Computed values

beta1-NiZn (space group P4/mmm) by DFT (PBEsol) → calculated density 8.982 g/cm³, average nearest-neighbor distance 2.481 Å, cell length a 2.668 Å, c lattice constant 3.222 Å, average Zn-site bond length (12 nearest neighbors) 2.543 Å [lab value: a = 2.73, c = 3.19 Å (L1_0)]
HfPtSi (space group F-43m) by DFT (PBEsol) → calculated density 12.13 g/cm³, average nearest-neighbor distance 2.614 Å, cell length a 6.036 Å, average Pt-site bond length (8 nearest neighbors) 2.614 Å